First-principles data

trigonal Ge4Sb2Te7 by r2SCAN+rVV10 -> K0 40 GPa
Sr4Fe3O10 in I4/mmm by r2SCAN+U -> K0 145 GPa